1. Mo5 cluster adsorbed on the bare WC(0001) surface with W termination, lowest-energy structure found, unreacted with the surface: DFT (PBEsol) (remark: the same calculation in r2SCAN+rVV10 missed its lab check) island binding energy per atom with respect to well-separated adatoms (> 0 if bound) 0.54 eV, energy required to detach a single atom from the cluster onto the bare surface as an isolated adatom 0.51 eV, E_form per atom (vs. bulk metal) 0.98 eV, average binding energy per atom of the supported cluster, free-atom reference (positive = bound) 6.14 eV, reaction energy for dissociation into adsorbed fragments of 3 and 2 atoms 1.27 eV
2. AlFI2* dissociation to AlI2* + F* on the (110) face of the γ phase of TiAl, Al-terminated: r²SCAN+rVV10//rev-vdW-DF2 (remark: the same calculation in rev-vdW-DF2 missed its lab check; the slab's lower magnetic state isn't used) activation energy from the adsorbed reactant 0.64 eV, apparent activation barrier, referenced to the gas-phase reactant -1.92 eV
3. calcium monosilicide (Cmcm, No. 63), complex of one Ca atom on an Si site and one Si vacancy: DFT (r2SCAN) (remark: not checked against measurements; uses lower magnetic states in which it wasn't relaxed) Eb (> 0 is attractive) for Si vacancy and Ca on Si's site 1.12 eV
4. HZO (Pc, No. 7), V_O–C_O complex, atomically ordered alloy, global-minimum geometry for each charge state q: hybrid DFT (HSE06) (remark: its two charges lie on unlike sites or axes; not checked against measurements) Fermi level above EV at which the stable charge state changes between 0 and -2, for a hydrostatic volume change of -1.5% 4.454 eV, Fermi level above EV at which the stable charge state changes between 0 and -2, for a hydrostatic volume change of +1.5% 4.410 eV, defect level E(0/-2) − Ev, (001) biaxial strain of -2% 4.579 eV, defect level E(0/-2) − Ev, (001) biaxial strain of +2% 4.299 eV, CTL (0/-2) referenced to the valence band edge at -1% strain, uniaxial loading along [100] 4.472 eV, CTL (0/-2) referenced to the valence band edge at +1% strain, uniaxial loading along [100] 4.390 eV
5. HfO2 (amorphous), reaction Hf-O + NH3 → Hf-NH2 + H-O of one molecule with one Hf-O bond, one representative bond, d(Hf–O) = 2.04 Å, forming ∠Hf–O–Hf = 103° and 140°, attacked Hf bound to 6 O, leaving O to 3 Hf: transition-state theory on r²SCAN+rVV10 (remark: not checked against measurements; a learned potential made the glass; other bonds change too; may be several orders of magnitude too high; the search is unsure in glasses with a metal; the attacked bond doesn't fully break; counted from a lower form of the glass; no tunnelling or back reaction) lg r at 25 °C (reaction frequency r per bond in s⁻¹, gas uptake equilibrated at 1 bar) -40.7
6. missing O atom near the interface of amorphous SiO2 with amorphous InGaZnO4, atomistic model 2, d = 4.4 Å from interface 2 into a-InGaZnO4, first shell 1 Ga / 1 In / 1 Zn: hybrid DFT (HSE06) (remark: one site in one model; one charge is only metastable; the glass itself may hold the carrier; the defect moves or rebonds away from this site; not converged with the cell's size; a lower structure may be missing; this method missed its lab check; includes rebonding) ΔQ (+2/0) 30.9 amu^½ Å
7. gas-phase reaction Ba(NEt2)2 → BaH(NEt2) + EtN=CHMe: ωB97M(2)//PBE0-D3(BJ) (remark: not checked against measurements; the saddle lies below the separated products) one-step enthalpic barrier at 298 K 87.8 kJ mol⁻¹
8. amorphous SiBCN with 8 at.% H (Si28B24N54C8H10 model), reaction Si-C + H2 → Si-H + H-C of one molecule with one Si-C bond, one reaction site chosen for its low-lying saddle point, scissile bond 1.82 Å, target Si with a first shell of 3 N and 1 C, leaving C with 1 B and 2 Si at 106° and 133° to the scissile bond: r²SCAN on r²SCAN+rVV10 geometries (remark: barely checked against measurements; the glass is a bond-switching model; other bonds change too; this glass's gap and easiest reactions may be those of defects; probably about 0.2 eV too low, to judge by coupled cluster on molecules; the attacked bond doesn't fully break; counted from a lower form of the glass) ΔE‡ (relative to the separated gas molecule and glass) 1.45 eV
9. indium(III) nitride (P6_3mc, No. 186), screw-type threading dislocation, b = [0001], line direction [0001], lowest-energy core found, dislocation dipole with 20 Å core separation: DFT (r2SCAN) (remark: not checked against measurements; the cell has little or no gap, so it may not be converged) θ_min (dislocation core) 60 deg, widest bond angle at the dislocation core 154 deg
10. reaction Ru(PF3)* → Ru* + PF3* on Ru/Si-terminated CsCl-type RuSi(110): harmonic transition-state theory on optB88-vdW//rev-vdW-DF2 (remark: the same calculation in rev-vdW-DF2 missed its lab check on barriers; the saddle has no imaginary mode on a rigid slab; the surface itself rearranges; an earlier saddle may be higher) 200 °C forward rate constant, log10(k/s⁻¹) 2.2, 300 °C forward rate constant, log10(k/s⁻¹) 3.9, 400 °C forward rate constant, log10(k/s⁻¹) 5.1, lg(k_rev/s⁻¹) at 300 °C, site-normalised, unit coverages 5.2
11. a-InGaZnO4 (cooling rate 3 K/ps), O atom (bonded to 2 In and 1 Ga; 3.17 Å from the defect) at an O vacancy holding one H (charge -1; as H on metal; the missing O was bonded to 2 In and 1 Zn; nearest metals In at 1.8 Å, In at 1.8 Å, Zn at 2.0 Å, Ga at 3.0 Å and Ga at 3.4 Å): DFT (r2SCAN) (remark: not checked against measurements; a learned potential made the glass; metals trap two of the electrons, and in HSE06 such forms are almost never as stable as charge +1; without the cell's charged background, about 0.2 eV higher per unit of positive charge; with the core hole its sign may differ) initial-state chemical shift of the O 1s binding energy from its mean in the defect-free film -0.30 eV, initial-state contribution to the O 1s binding energy shift, referenced to the same atom with no defect present -0.10 eV
12. isolated neutral P–Ni atom pair, energies in the center-of-mass system, collision at zero impact parameter, lowest state found: scalar-relativistic Hartree-Fock (remark: not checked against measurements) r_min at 3000 eV 0.3118 Å